We ran HSE06 hybrid DFT on the point defect Ca$_{Rb}$ in OsRbCsO$_4$ in I$\bar{4}$ (sublattice concentration 1/4) and found that its total spin moment per cell is 1 Bohr magnetons and its maximum local spin moment is 0.173 Bohr magnetons.